First-principles data

Xe (P6₃/mmc), (0001)-plane biaxial strain: -1.2% by HSE06+D3 → strain along the (0001) plane normal 0.508 %
Al₇PAs₆ (R3m), (0001)-plane biaxial strain: -1% by r2SCAN → strain along the (0001) plane normal 0.518 %
Fe₂CuAuO₄ (P6̄m2), (0001)-plane biaxial strain: -1.2% by r2SCAN → strain along the (0001) plane normal 0.626 %
As₂S₂Se (R3̄m), (0001)-plane biaxial strain: +1.5% by HSE06+D3 → strain along the (0001) plane normal -1.241 %
GaIn₅P₆ (P3m1), (0001)-plane biaxial strain: -2% by r2SCAN → strain along the (0001) plane normal 1.037 %
Au4In3Sn3Sb2 (R3m), -0.5% biaxial strain in the (0001) plane by r2SCAN → strain along the (0001) plane normal 0.778 %